Simulation summary

compound, symmetry, method, remark, result
Zn2Sb2O7, "C2/m, #12", r2SCAN+D3(BJ)-ATM, -, directional harmonic mean hole mass ⟨1/mh*⟩⁻¹ 2.655 m0; maximum phonon frequency at Γ (simulation cell) 940.0 cm^-1
Cu2ZnSiSe2Te2, C2, r²SCAN, -, directional harmonic mean hole mass ⟨1/mh*⟩⁻¹ 0.268 m0
ZnScPO, "P4/nmm, #129", GGA-PBEsol, -, directional harmonic mean hole mass ⟨1/mh*⟩⁻¹ 0.403 m0; Hill-averaged shear modulus GH 27.14 GPa; VRH Young's modulus 74.34 GPa; elastic tensor component C11 218.0 GPa; elastic tensor component C12 49.56 GPa
La2I5Br, "Amm2, #38", HSE06+D3(BJ), -, directional harmonic mean hole mass ⟨1/mh*⟩⁻¹ 0.586 m0; Hill-averaged shear modulus GH 14.36 GPa; VRH Young's modulus 36.04 GPa; maximum phonon frequency at Γ (simulation cell) 160.9 cm^-1; mixing energy relative to LaI3 and LaBr3 in the Cmcm structure 4.938 meV per atom; Poisson's ratio (Voigt–Reuss–Hill average) 0.255
CdPbBr2I2, "C2/m, #12", rVV10, doubtful, directional harmonic mean hole mass ⟨1/mh*⟩⁻¹ 0.736 m0
PbAt2, "P63mc, #186", r2SCAN+rVV10, -, directional harmonic mean hole mass ⟨1/mh*⟩⁻¹ 0.546 m0
TaBi2NaO6, "R3, #146", GGA-PBEsol, doubtful, directional harmonic mean hole mass ⟨1/mh*⟩⁻¹ 2.488 m0
Zn3BeSTe3, "R3m, #160", HLE17, -, directional harmonic mean hole mass ⟨1/mh*⟩⁻¹ 0.340 m0
Pt2KCs3H4, "P-4m2, #115", r2SCAN+D3(BJ)-ATM, -, directional harmonic mean hole mass ⟨1/mh*⟩⁻¹ 4.329 m0
Ca4O3F2, "C2/m, #12", r²SCAN, doubtful, directional harmonic mean hole mass ⟨1/mh*⟩⁻¹ 1.702 m0
K4H3Br, Pmmm, r²SCAN, doubtful, directional harmonic mean hole mass ⟨1/mh*⟩⁻¹ 3.393 m0
In4CdP4Se, "R3m, #160", GGA-PBEsol, -, directional harmonic mean hole mass ⟨1/mh*⟩⁻¹ 0.118 m0; Hill-averaged shear modulus GH 28.13 GPa; VRH Young's modulus 73.53 GPa; elastic tensor component C11 107.8 GPa; elastic tensor component C12 43.92 GPa
Ca3SbBr2Cl, "P4/mmm, #123", MGGAC, -, directional harmonic mean hole mass ⟨1/mh*⟩⁻¹ 0.450 m0
Lu2NSeF, "C2/m, #12", GGA-PBEsol, -, directional harmonic mean hole mass ⟨1/mh*⟩⁻¹ 0.550 m0; Hill-averaged shear modulus GH 42.54 GPa; VRH Young's modulus 108.7 GPa; maximum phonon frequency at Γ (simulation cell) 628.7 cm^-1; Poisson's ratio (Voigt–Reuss–Hill average) 0.277; polycrystalline longitudinal elastic wave velocity vl 3.912 km/s
ThCd2S4, "Cmmm, #65", r2SCAN+D3(BJ)-ATM, -, directional harmonic mean hole mass ⟨1/mh*⟩⁻¹ 0.504 m0
Li2KF3, "I4/mmm, #139", DFT-LDA, -, directional harmonic mean hole mass ⟨1/mh*⟩⁻¹ 2.014 m0
Al5P3Se3, "Pmm2, #25", optB88-vdW, -, directional harmonic mean hole mass ⟨1/mh*⟩⁻¹ 0.801 m0
Sn2Sr4TeSe5, "C2/m, #12", GGA-PBEsol, -, directional harmonic mean hole mass ⟨1/mh*⟩⁻¹ 0.385 m0
TiKCsF6, "P312, #149", MS-PBEl, doubtful, directional harmonic mean hole mass ⟨1/mh*⟩⁻¹ 5.985 m0
ScTaO4, P21/c, GGA-PBEsol, -, directional harmonic mean hole mass ⟨1/mh*⟩⁻¹ 2.722 m0; Hill-averaged shear modulus GH 101.3 GPa; VRH Young's modulus 261.3 GPa; Poisson's ratio (Voigt–Reuss–Hill average) 0.290; polycrystalline longitudinal elastic wave velocity vl 7.094 km/s; transverse sound velocity vt of the polycrystalline aggregate 3.857 km/s
Pb5SSe2Te2, R-3m, r²SCAN, -, directional harmonic mean hole mass ⟨1/mh*⟩⁻¹ 0.157 m0
BiRb2SbO4, "C2, #5", MS0, -, directional harmonic mean hole mass ⟨1/mh*⟩⁻¹ 2.303 m0
Ca7MgSi4, P-43m, GGA-PBEsol, doubtful, directional harmonic mean hole mass ⟨1/mh*⟩⁻¹ 0.673 m0
CuCs5As2, "R-3m, #166", EV93, -, directional harmonic mean hole mass ⟨1/mh*⟩⁻¹ 0.949 m0
MgSiPAs, I212121, GGA-PBEsol, -, directional harmonic mean hole mass ⟨1/mh*⟩⁻¹ 0.280 m0; Hill-averaged shear modulus GH 29.36 GPa; VRH Young's modulus 77.07 GPa; Poisson's ratio (Voigt–Reuss–Hill average) 0.313; polycrystalline longitudinal elastic wave velocity vl 6.003 km/s
MgCaSrAsP, "Cmc21, #36", r²SCAN, doubtful: two programs disagree under PBEsol, directional harmonic mean hole mass ⟨1/mh*⟩⁻¹ 0.400 m0
Mg2CdZn3S6, P3m1, HLE17, -, directional harmonic mean hole mass ⟨1/mh*⟩⁻¹ 0.827 m0
AuCs2Br, "P4/mmm, #123", r²SCAN, -, directional harmonic mean hole mass ⟨1/mh*⟩⁻¹ 0.610 m0
RbCsH2I4, "I422, #97", r²SCAN, doubtful, directional harmonic mean hole mass ⟨1/mh*⟩⁻¹ 0.943 m0
ZnMg2BN3, "P63/mmc, #194", optB86b-vdW, -, directional harmonic mean hole mass ⟨1/mh*⟩⁻¹ 0.439 m0
AlInCuLiTeS3, "P1, #1", GGA-PBEsol, -, directional harmonic mean hole mass ⟨1/mh*⟩⁻¹ 0.474 m0; Hill-averaged shear modulus GH 21.84 GPa; VRH Young's modulus 57.68 GPa; maximum phonon frequency at Γ (simulation cell) 414.5 cm^-1; mixing energy relative to LiCuInAlTe4 and LiCuInAlS4 in the I-4 structure 25.10 meV per atom; Poisson's ratio (Voigt–Reuss–Hill average) 0.320
Al5P4As, "Imm2, #44", optB88-vdW, -, directional harmonic mean hole mass ⟨1/mh*⟩⁻¹ 0.446 m0